Simulation summary

gaseous Cr(C14H16)(CO)3 (C14H16 has SMILES C=C(C)CC1=C(C)Cc2ccccc21), from the crystalline phase in P21/c with Z$_{prim}$ = 4 by rev-vdW-DF2 -> permanent electric dipole moment (μ) 6.32 D, Cr-C bond length (avg.) 2.090 angstrom
gaseous WH(SiCl3)Cp2 by ωB97X-D3(BJ) -> net dipole moment 7.06 D
gaseous Mo((CH3)3CNH)((CH3)3CN)(N(CH3)2)2(CH3O) by ωB97X-D3(BJ) -> net dipole moment 2.96 D
gaseous Zr(N(CH3)2)3(C2H5) by ωB97X-D3(BJ) -> net dipole moment 1.43 D
gaseous RuO(CH3)Cp(CO) by ωB97X-D3(BJ) -> net dipole moment 3.59 D
gaseous Tl(acac), from the crystal with space group Iba2, 4 formula units per primitive cell by rev-vdW-DF2 -> permanent electric dipole moment (μ) 0.19 D, lowest vibrational frequency in the harmonic approximation 68 cm^-1, Tl-O bond length (avg.) 2.378 angstrom
gaseous Cu(C8H23Si3)(C11H20N2) (C8H23Si3 has SMILES CC[Si-]([Si](C)(C)C)[Si](C)(C)C, C11H20N2 has SMILES CC(C)(C)n1[c-][n+](C(C)(C)C)cc1), from the crystal with space group P-1, 2 formula units per primitive cell by rev-vdW-DF2 -> permanent electric dipole moment (μ) 8.82 D, lowest vibrational frequency in the harmonic approximation 12 cm^-1, Cu-C bond length (avg.) 1.925 angstrom, Cu-Si bond length (avg.) 2.263 angstrom
gaseous Ni(Me-amd)(HCOO), Me-amd: N,N'-dimethylacetamidinate by ωB97X-D3(BJ) (remark: spin-contaminated) -> net dipole moment 3.42 D
gaseous Cr(C13H14)(CO)3 (C13H14 has SMILES C=CCC1=C(C)Cc2ccccc21), from the crystalline phase in P21/c with Z$_{prim}$ = 4 by rev-vdW-DF2 -> permanent electric dipole moment (μ) 6.41 D, Cr-C bond length (avg.) 2.089 angstrom
gaseous Sn(C2H5)2Cl2 by ωB97X-D3(BJ) -> net dipole moment 3.87 D
gaseous Co(CH3N(CH3)NH)(CO)3 by ωB97X-D3(BJ) -> net dipole moment 4.41 D
gaseous GeH2(OH)2 by ωB97X-D3(BJ) -> net dipole moment 0.04 D